At the MACE-MPA-0 (machine-learned potential) level, WCl3 [R-3c] shows a lowest optical-branch frequency at the BZ center (negative for an imaginary mode) of 103.9 1/cm. According to optB88-vdW, tetragonal RbAg2CuS2 [I4/mmm] has a lowest optical-branch frequency at the BZ center (negative for an imaginary mode) of -54.78 1/cm.